Calculations on Hf substituting for Nb (site 2 of 7) in Ti3Nb13 in Amm2 (doped with 7.69% hafnium) with r2SCAN yield a lattice parameter a of 6.624 Å, a b lattice parameter of 9.302 Å, a c-axis length of 9.393 Å, an average distance from the dopant site to its 8 nearest neighbors of 2.925 Å and a relative change in volume per atom of 1.427 %.
With HSE06, we obtain for Pd substituting for Cd in chalcopyrite CdSiAs2 in I-42d (substituted fraction x = 1/10) a lattice parameter a of 5.927 Å, a c-axis length of 10.78 Å, an average distance from the dopant site to its 4 nearest neighbors of 2.477 Å and a relative change in volume per atom of -1.373 %.